Computed values

ordered Ga₀.₇₅Al₀.₂₅As (space group P3m1) by HSE06@PBE => calculated band gap 1.11 eV [experimental value: Ga0.75Al0.25As (alloy, F-43m): band gap = 1.81 eV (film, 300 K, direct, reflectivity)]
InGaPAs (space group P3m1), +1% biaxial strain in the (11-20) plane, other dimensions held by PBE => calculated band gap 0.24 eV
β-Cu₂P₂O₇ (space group C2/m), +1% biaxial strain in the (100) plane by revTPSS (remark: not the ground state; doubtful: the gap is so narrow that the bands may be crossed or inverted) => calculated band gap 0.11 eV
LiBGeO₄ (space group I4̄), +2.4% biaxial strain in the (001) plane, other dimensions held by r²SCAN+D3(BJ) => calculated band gap 5.38 eV